Crystal  Space group  Case  Functional  Result  measured
Ti2Hf2CN3  R3m  Zr incorporated on the Hf sublattice (Zr_Hf) (next to 6 N), 25% Zr substitution  GGA-PBEsol  unit-cell parameter a 3.115 Å; c 30.31 Å; ⟨d⟩ from the doped site to its 6 NNs 2.245 Å; relative change in mean atomic volume 0.468 %  -
MnSe  R-3m  P incorporated on the Se sublattice (P_Se), sublattice concentration 1/14  GGA-PBEsol  unit-cell parameter a 3.730 Å; c 9.030 Å; ⟨d⟩ from the doped site to its 6 NNs 2.384 Å; relative change in mean atomic volume -2.792 %  -
NaAg2SbS4  I-42m  -  GGA-PBE  unit-cell parameter a 6.231 Å; c 10.72 Å  -
ordered TiSi0.5Ge0.5  P-6m2  -  GGA-PBEsol  unit-cell parameter a 3.476 Å; c 6.464 Å; density 4.823 g/cm³; mean distance to the closest neighbouring atom 2.566 Å; minimum interatomic distance 2.555 Å  -
ordered In0.8Al0.2As  I-4m2  Mg incorporated on the In sublattice (Mg_In) (site 1 of 2), 25% Mg substitution  GGA-PBEsol  unit-cell parameter a 4.169 Å; c 30.85 Å; ⟨d⟩ from the doped site to its 4 NNs 2.638 Å; relative change in mean atomic volume -0.995 %  -
ordered InSb0.75As0.25  P-43m  -  GGA-PBE  unit-cell parameter a 6.527 Å  -
C11b AlCr2  I4/mmm  Si incorporated on the Al sublattice (Si_Al), 20% Si substitution  GGA-PBEsol  unit-cell parameter a 2.918 Å; c 8.464 Å; ⟨d⟩ from the doped site to its 14 NNs 2.677 Å; relative change in mean atomic volume -1.887 %  -
ordered CuGa0.5Al0.5O2  P-3m1  Si incorporated on the Al sublattice (Si_Al), sublattice concentration 1/4  GGA-PBEsol  unit-cell parameter a 2.894 Å; c 11.51 Å; ⟨d⟩ from the doped site to its 6 NNs 1.835 Å; relative change in mean atomic volume 0.087 %  -
α-Ti  P63/mmc  -  GGA-PBE  unit-cell parameter a 2.933 Å; c 4.643 Å; density 4.596 g/cm³; mean distance to the closest neighbouring atom 2.873 Å; minimum interatomic distance 2.873 Å  a = 2.95 Å (α, 298 K), density 4.51 g/cm³ (hex)
TiTaSi4  P2/c  -  GGA-PBEsol  unit-cell parameter a 4.759 Å; b 8.564 Å; c 4.761 Å; interaxial angle β in the conventional cell 119.7 °  -
ordered Zn0.8Cd0.2S  I-4m2  -  GGA-PBEsol  unit-cell parameter a 3.844 Å; c 27.46 Å  -
graphite (C)  P63/mmc  -  rev-vdW-DF2  unit-cell parameter a 2.466 Å; c 6.608 Å  a = 2.46, c = 6.67 Å (graphite)
B3As2Sb  Imm2  -  DFT-LDA  unit-cell parameter a 3.462 Å; b 10.39 Å; c 4.906 Å; density 5.720 g/cm³; mean distance to the closest neighbouring atom 2.082 Å; minimum interatomic distance 2.054 Å  -
PdGa2Al2Ge  R3m  -  GGA-PBEsol  unit-cell parameter a 4.289 Å; c 20.58 Å; density 5.658 g/cm³; mean distance to the closest neighbouring atom 2.529 Å; minimum interatomic distance 2.445 Å  -
ordered Sn1.5GeSi0.5N4  Pm  -  GGA-PBEsol  unit-cell parameter a 8.362 Å; b 3.214 Å; c 8.421 Å; interaxial angle β in the conventional cell 119.5 °  -
Re2B  I4/mcm  -  DFT-LDA  unit-cell parameter a 5.457 Å; c 4.531 Å; density 18.86 g/cm³; mean distance to the closest neighbouring atom 2.310 Å; minimum interatomic distance 2.266 Å  -
ordered In0.75Ga0.25As0.5Sb0.5  Pm  Sn incorporated on the Sb sublattice (Sn_Sb) (4-fold site), 12.5% Sn substitution  r2SCAN meta-GGA  unit-cell parameter a 6.234 Å; b 5.645 Å; c 6.336 Å; ⟨d⟩ from the doped site to its 4 NNs 2.887 Å; relative change in mean atomic volume -0.236 %  -
monoclinic GaInO3  C2/m  -  GGA-PBE  unit-cell parameter a 13.18 Å; b 3.261 Å; c 6.078 Å; density 6.042 g/cm³; mean distance to the closest neighbouring atom 1.922 Å; interaxial angle β in the conventional cell 101.8 °  -
Mo2WNb2  C2/m  -  GGA-PBEsol  unit-cell parameter a 13.14 Å; b 4.490 Å; c 2.761 Å; density 11.56 g/cm³; mean distance to the closest neighbouring atom 2.720 Å; interaxial angle β in the conventional cell 98.07 °  -
ZrO2  P-3m1  -  r2SCAN+D3(BJ)  unit-cell parameter a 3.265 Å; c 4.572 Å  -
AlNbTiC  P-3m1  vanadium incorporated on the Nb sublattice, 12.5% V substitution  GGA-PBEsol  unit-cell parameter a 3.051 Å; c 13.72 Å; ⟨d⟩ from the doped site to its 3 NNs 2.051 Å; relative change in mean atomic volume -1.177 %  -
CoFeO4  -  vanadium incorporated on the Fe sublattice in a sheet, sublattice concentration 1/6  DFT-LDA  unit-cell parameter a 2.764 Å; b 4.756 Å; height difference Δz between the highest and lowest atoms 2.017 Å; ⟨d⟩ from the doped site to its 6 NNs 1.884 Å; change in the in-plane area per atom 0.202 %  -
cubic perovskite MnRbF3  Pm-3m  Cu incorporated on the Mn sublattice (Cu_Mn), sublattice concentration 1/8  DFT-LDA  unit-cell parameter a 4.117 Å; ⟨d⟩ from the doped site to its 6 NNs 2.109 Å; relative change in mean atomic volume -1.519 %  -
L11 CuNi  -  -  GGA-PBEsol  unit-cell parameter a 2.473 Å; c 12.20 Å; density 9.422 g/cm³; mean distance to the closest neighbouring atom 2.473 Å; minimum interatomic distance 2.473 Å  -